## Sc₂CdO (R3̄m)
GGA-PBEsol results
energy of formation: -1.66 eV per atom